Formula  Case  Functional  Remark  Core-level N 1s binding energy (from the Fermi level, calibrated to one measured line) [eV]
bare Ru(0001)  N atom (bonded to 2 C and Mo, and to Ru of the surface; one of 3 alike) of intact adsorbed Mo(NMe2)4, coverage 0.99 per nm²  RPBE ΔSCF on r2SCAN+rVV10 geometries  its lab check passed, but had no case like this  399.00